RuInPb (space group Imma) / GAM (remark: doubtful: the cell and its end members may not have kept one structure) / mixing enthalpy with respect to P4/mmm RuIn₂ and P4/mmm RuPb₂: 26.45 meV atom⁻¹
Ru₂InPb₃ (space group Fmmm) / PET-OMAD-S (machine-learned potential) (remark: doubtful: the cell and its end members may not have kept one structure) / mixing enthalpy with respect to P4/mmm RuIn₂ and P4/mmm RuPb₂: 24.30 meV atom⁻¹